compound, space group, system, method, remark, result
polar orthorhombic (Pca21) ZrO₂ with Ta on 6.25% of the cation sites and N on 3.12% of the anion sites, -, "cell and ions relaxed to zero stress, single Zr₃₀Ta₂O₆₂N₂ SQS cell", DFT (r2SCAN), not checked against measurements, theoretical band gap (counting any defect levels) 3.86 eV
PtSi (platinum monosilicide), No. 62, "vacancies created by randomly removing Si atoms, c = 12.0/100 per lattice site, or 24% relative to Si sites only, static ions, directional average", r²SCAN + Kubo-Greenwood on PBEsol geometries, "not checked against measurements; the perfect host distorts too; part may come from the host's own distortion; a cell changed shape, which a film might not allow", residual resistivity 166 μΩ cm; residual resistivity per defect concentration 14 μΩ cm per % of sites
*OCHC(O)O → *OC(O)CO + *H over Cu(111), -, -, r²SCAN+rVV10//rev-vdW-DF2, the same calculation in rev-vdW-DF2 missed its lab check, activation barrier from the adsorbed reactant 1.04 eV
SiH₃F* → SiH₂F* + H* on the Si-terminated (101̄1) surface of hexagonal MoSi₂, -, -, harmonic transition-state theory on RPBE//rev-vdW-DF2, the saddle is mainly another motion than the bond's breaking, log10 of the reaction probability per collision from the gas (300 °C) -6.9
bcc Mo(110) / 7 atomic planes of Ta-terminated WC-type TaN(0001) / bcc Mo(110) junction, -, "listed bottom to top, 15:14:15 surface-cell match, strain ≤ 0.9%, close-packed rows parallel", DFT (PBEsol), the same calculation in r2SCAN missed its lab check; an idealized interface, work of adhesion (between the TaN and the upper Mo) 5.92 J/m²
"cleavage of iodine from surface-bound SiFI, with SiF and I both staying adsorbed, on tetragonal WSi₂(112) terminated by silicon", -, -, optB88-vdW//rev-vdW-DF2, not checked against measurements; the surface itself rearranges, reaction energy (each species adsorbed separately) -0.12 eV
*(CH₃)₃CNH₂ → *(CH₃)₃CNH + *H over W(110), -, -, RPBE//rev-vdW-DF2, not checked against measurements, reaction energy (each species adsorbed separately) -0.61 eV
the aqueous cleavage of the W-O bond of WO2(OH)-OWO2OH (a cluster model of WO3) by HBr, -, "3 further explicit waters, etchant at 1 mol/L, its parts already together, a path on which the metal first binds the new group", ωB97M-V/SMD//B3LYP-D4, "this method missed its lab check; the change with temperature is unreliable; the metal has fewer neighbors than in many solids, so may react far more easily than its film; the metal may hold too few waters; ωB97M-V's barriers on metals are below measured ones; forms with a further bridge, which can be much lower, were left out", "Gibbs energy barrier at 80 °C (largest rise from the reactants or any minimum reached first) 43.6 kJ/mol; log10 of the Eyring rate per bond in s⁻¹ (80 °C, 1 mol/L of preassociated etchant) 6.4"
diamond cubic elemental silicon, No. 227, "aluminum–selenium defect pair (Al_{Si}–Se_{Si}), charge +1, atom: Se with 3 Si at 2.48 Å and 1 Al at 2.57 Å, part of the defect", r²SCAN ΔSCF, "such values missed their lab check, which had only other elements; one k-point can split like atoms by about 0.3 eV; less sure, as charge may have moved towards the hole", core-level Se 3d binding-energy shift (relative to Se on Si's site at charge 0) 0.91 eV; final-state (screening) part of the Se 3d shift (relative to Se on Si's site at charge 0) 0.22 eV
the reaction CH3C(CH3)O* → CH3CCH3* + O* on Al-terminated γ-TiAl(110), -, -, optB88-vdW//rev-vdW-DF2, not checked against measurements, reaction energy (each species adsorbed separately) -0.91 eV
low-density a-InGaZnO₄ model with ρ = 4.75 g·cm⁻³, -, "O atom (bonded to 2 In and 1 Zn at 1.94 to 2.08 Å), quenched sample no. 8, free of defects", DFT (r2SCAN), such values missed their lab check; a learned potential made the glass, quadrupole coupling C_Q of ¹⁷O 4.93 MHz; field-gradient asymmetry η 0.50
reaction SiH2* → SiH* + H* on Si-terminated ZrSi2(021) (axes c < a < b), -, -, rev-vdW-DF2, -, Si-H distance in the transition state (breaking bond) 2.05 Å; magnitude of the transition state's imaginary frequency (rigid slab) 753 cm-1; net Bader charge on the adsorbate in the transition state -0.48 e; zero-point correction to the forward barrier -0.08 eV
AlMe2Cl adsorbed on bare bixbyite In2O3(111), -, "coverage 0.56 × 10¹⁴ cm⁻², molecular state", RPBE-D3//r²SCAN+rVV10, "not checked against measurements; counts from the monomer, though the vapour can be largely dimers", adsorption energy (negative if bound) -2.50 eV
isolated neutral Ge–Ru atom pair, -, "lowest electronic state obtained, classical binary collision, repulsive part of the potential only, energy in the centre-of-mass frame", scalar-relativistic ωB97M-V, not checked against measurements, momentum-transfer cross section (at 100 eV) 4.31 Å²; momentum-transfer cross section (at 300 eV) 2.75 Å²; momentum-transfer cross section (at 1000 eV) 1.49 Å²; momentum-transfer cross section (at 3000 eV) 0.803 Å²
gas-phase dissociative ionization e⁻ + Cu(vtms) → Cu⁺ + SiMe3(vinyl) + 2 e⁻, -, vtms: vinyltrimethylsilane, ωB97M-V//ωB97X-D3(BJ), not checked against measurements, thermochemical threshold energy at 0 K 8.07 eV
amorphous 2:1:2 indium-gallium-zinc oxide, -, "In atom (bonded to 5 O at 2.07 to 2.20 Å), quenched sample no. 4, free of defects", LAK on r²SCAN geometries, "such values missed their lab check, which had only other elements; a learned potential made the glass", quadrupole coupling C_Q of ¹¹⁵In -135 MHz
adsorbed Bi cluster of size n = 6 on Ta(110), -, no reaction with the surface, DFT (PBEsol), "the same calculation in r2SCAN+rVV10 missed its lab check; a larger cell may hold a lower, longer shape", energy of the heaped or upright form less the flat-lying form 4.88 eV
sinoite (disilicon dinitride oxide), -, "fluorine–vacancy defect pair (F_{O}–V_{O}), charge +1, atom: F with 2 Si at 1.78 to 1.79 Å, part of the defect", r²SCAN ΔSCF, "such values missed their lab check, which had only other elements", core-level F 1s binding-energy shift (relative to F on O's site at charge +1) -0.03 eV; initial-state part of the F 1s shift (relative to F on O's site at charge +1) -0.03 eV; final-state (screening) part of the F 1s shift (relative to F on O's site at charge +1) 0.00 eV
[Co(H₂O)₆]²⁺(aq) + C₅H₅N(aq) ⇌ [Co(C₅H₅N)(H₂O)₅]²⁺(aq) + H₂O, -, "ligand, in any protonation state: pyridine", ωB97M-V/C-PCM//B3LYP-D4 with no outer waters, the same calculation in ωB97M-V/SMD missed its lab check, log10 of the binding constant at 25 °C 2.3
reaction Ru(PhEt)(chd)* → Ru(cyclo[C(CH2CH2)CHCHCHCHCH])(chd)* + H* on Ru(10-15), -, "PhEt: ethylbenzene, chd: 1,3-cyclohexadiene", r²SCAN+rVV10//rev-vdW-DF2, this method puts whole depositions too far uphill; a bond is so stretched that an adsorbate may be little more than its pieces, reaction energy (each species adsorbed separately) 0.00 eV
polar dissociation of an isolated CoF(CO)₂ molecule to CoF(CO)⁻ and CO⁺ by electron impact, -, -, PBE0-D3(BJ)//ωB97X-D3(BJ), not checked against measurements, thermochemical threshold energy at 0 K 13.46 eV
gas-phase dissociative electron attachment e⁻ + Pt(MeCp)Me3 → PtMe3⁻ + MeCp, -, -, ωB97M-V//ωB97X-D3(BJ), not checked against measurements, thermochemical threshold energy at 0 K 1.26 eV
beta-gallia, -, "lithium-for-gallium substitution (Li_{Ga}), at the Ga site with 6 O neighbors (average distance 2.00 Å), spin moment 1 μB in the -1 charge state and 0 μB in the -2 charge state, with the -1 charge state in a metastable structure", DD-r²SCAN, "the carrier changes its orbital on the way; the host also self-traps holes; from an extrapolated curve; such barriers missed their lab check, and real ones can be far lower", classical capture barrier from the configuration-coordinate curves (hole capture at charge -2) 0.22 eV
GeSi3, P-4m2, "K on Ge's site, an ordered alloy, with the pure elements as reservoirs", hybrid DFT (HSE06), not checked against measurements, formation energy with Fermi level in mid gap 4.96 eV; most stable charge with Fermi level in mid gap 0.00 e; formation energy with Fermi level at valence band top (charge +1) 4.56 eV; formation energy with Fermi level at valence band top (charge 0) 4.96 eV; formation energy with Fermi level at valence band top (charge -1) 5.53 eV
gaseous Co(MeCp)(CO)2, -, name: dicarbonyl(methylcyclopentadienyl)cobalt, B2GP-PLYP-D3(BJ)//ωB97X-D3(BJ), the double hybrid and the other functionals disagree; an electronic state is unsure, vertical ionization energy 8.29 eV
gaseous Ti(OMe)4(OH2), -, name: aquatetramethoxotitanium, B2GP-PLYP-D3(BJ)//ωB97X-D3(BJ), not checked against measurements, vertical ionization energy 9.44 eV; adiabatic ionization energy 8.36 eV; adiabatic electron affinity (the anion is in loosely held pieces) 0.37 eV; anion vertical detachment energy (the anion is in loosely held pieces) 1.38 eV
Ti₂AlC MAX phase, No. 194, -, DFT (r2SCAN), not checked against measurements, share of the projected density of states at the Fermi level (Ti s orbitals) 2 %; share of the projected density of states at the Fermi level (Ti p orbitals) 2 %; share of the projected density of states at the Fermi level (Ti d orbitals) 82 %; share of the projected density of states at the Fermi level (Al s orbitals) 2 %; share of the projected density of states at the Fermi level (Al p orbitals) 10 %; share of the projected density of states at the Fermi level (Al d orbitals) 1 %
rutile TiO₂ with 1 Ti replaced by Ge in a supercell of 8 formula units, -, "(001) film, +2% biaxial strain, space group P1̄, ideal rutile axes with a ≤ b", PBEsol on r²SCAN+rVV10 geometries, this method missed its lab check, optical permittivity along a 6.54; optical permittivity along b 6.56; optical permittivity along c 8.15
gaseous W(PH3), -, name: (phosphine)tungsten, CCSD(T)//ωB97X-D3(BJ), not checked against measurements; a ground state's spin is unsure; the neutral has a lower form, vertical electron affinity 0.41 eV; adiabatic electron affinity (the anion is rearranged) 2.14 eV
Al(CH₃)₂Cl* dissociation to Al(CH₃)₂* + Cl* on the RhAl(110) surface exposing both Al and Rh, -, -, RPBE//rev-vdW-DF2, this method puts whole depositions too far uphill, reaction energy (each species adsorbed separately) 0.13 eV
surface reaction cyclo[C(CC)CHCHCHCHCH](ads) → cyclo[C(CC)CCHCHCHCH](ads) + H(ads) on Mo(111), -, -, rev-vdW-DF2, this method missed its lab check, activation barrier from the adsorbed reactant 0.70 eV
bare (001)-oriented monoclinic HfO₂ surface, -, "ordered monolayer of the carboxylic acid C19H38O2 (R-COOH → RCOO* + H*, R = octadecyl, H* on a surface anion), Γ = 2.53 molecules nm⁻², 2/cell", optB88-vdW on rev-vdW-DF2 geometries, this kind of calculation missed its lab check; such changes were mostly too negative; includes a rearrangement of the surface, "change in work function on coating (the step in the vacuum level, with no band bending) -1.57 eV"